formula & system & theory & remark & initial-state O 1s core-level shift (CLS) from the mean O binding energy in the defect-free film [eV] & initial-state oxygen 1s core-electron binding energy minus that of the same atom without the defect [eV] \\
\hline
amorphous InGaZnO4 of low density (5.53 g/cm³) & O atom (bonded to 3 In and 1 Ga; 3.34 Å from the defect) at an O vacancy (charge +2; the missing O was bonded to 3 In and 1 Ga; nearest metals Ga at 2.1 Å, In at 2.3 Å, In at 2.6 Å, In at 2.6 Å and Ga at 3.3 Å) & DFT-r2SCAN & not checked against measurements; a learned potential made the glass; includes a lasting rearrangement of the glass; without the cell's charged background, about 0.2 eV higher per unit of positive charge; with the core hole its sign may differ & 0.18 & 0.22 \\